Simulation summary

formula, symmetry, method, result
Sr2NiTeO6, Fm-3m, HSE06, maximum magnitude of the atomic-sphere moment μ(Ni) 1.72 μ_B
NaFeV2O7, C2, r²SCAN+U, hole mass mh at 24 degrees from [101] 7.2 m_0; [10−1] hole mass 16 m_0; effective hole mass parallel to b 28 m_0
YAcNpO6, P-31c, r2SCAN, electron effective mass m* 33.00 m_0
TbPtGe, Pnma, r2SCAN, optical reflectivity R at 450 nm 38 %; optical reflectivity R at 550 nm 44 %; optical reflectivity R at 633 nm 45 %; optical reflectivity R at 650 nm 45 %
La2NiPt4Ga3, P-4m2, r2SCAN, closest Pt–Ga contact distance 2.52 Å; closest Ni–Pt contact distance 2.56 Å; closest La–Pt contact distance 3.16 Å
CsIn4Br5, I4/mmm, HSE06, computed electronic band gap 2.2 eV
La2ScSi2, P4/mbm, r2SCAN, single-crystal elastic constant C11 116 GPa; single-crystal elastic constant C12 37.9 GPa; single-crystal elastic constant C13 52.3 GPa; single-crystal elastic constant C33 124 GPa; single-crystal elastic constant C44 67.6 GPa; single-crystal elastic constant C66 44.5 GPa
Cd(HF2)2, Fddd, r2SCAN, principal EFG component Vzz at the Cd site 1.90 ×10²¹ V/m²; electric field gradient asymmetry η at the cadmium nucleus 0.56; principal EFG component Vzz at the H site 0.89 ×10²¹ V/m²; electric field gradient asymmetry η at the hydrogen nucleus 0.00; abs(CQ) for H 0.062 MHz; highest H NQR frequency 0.046 MHz